When the (010) surface of Ru3Co2Ni2 (Cm) (5.1 Å film) is calculated with HSE06 hybrid DFT (remark: doubtful: the run may have ended in a false, metastable or unconverged electronic or spin state), the electronic density of states near the Fermi level (within about 0.2 eV) is 0.375 states/eV per atom, the spin polarization around the Fermi energy is 0.58 % and the max. atomic spin moment ms is 2.354 μB.

We ran r2SCAN meta-GGA on Au2PdMg4 (0001) (No. 166) (14.6 Å thick) and found that its electronic density of states near the Fermi level (within about 0.2 eV) is 0.357 states/eV per atom.

When GaIn2Mg3 (0 1 0) (No. 65) (20.4 Å thick) is calculated with DFT-LDA, the electronic density of states near the Fermi level (within about 0.2 eV) is 0.413 states/eV per atom.

When Ga2Pd2ScLa (No. 164) is calculated with vdW-DF, the electronic density of states near the Fermi level (within about 0.2 eV) is 0.748 states/eV per atom.